| crystal | case | functional | remark | log10 of the uptake selectivity for Ru(0001) over AlN (ratio of rates) at 150 °C | log10 of the uptake selectivity for Ru(0001) over AlN (ratio of rates) at 250 °C | log10 of the uptake selectivity for Ru(0001) over AlN (ratio of rates) at 350 °C |
|---|---|---|---|---|---|---|
| bare Ru(0001) versus AlN(0001), with NH2 on three in four of the top Al atoms and NH3 on the rest | initial uptake of tricarbonyl(trimethylenemethane)ruthenium after the inhibitor trimethoxy(propyl)silane (100 Pa; a layer with a one-molecule gap in each cell wherever it stays), precursor at 10 Pa | transition-state theory on optB88-vdW//r2SCAN+rVV10 (no better than guessing on published processes) | r2SCAN+rVV10 missed its lab check on sticking probabilities; first steps on ideal surfaces, not a film's selectivity; this approach missed its lab check on selectivity; uptake on AlN may be too low; uptake on Ru(0001) may be too high | 16.9 | 14.4 | 12.6 |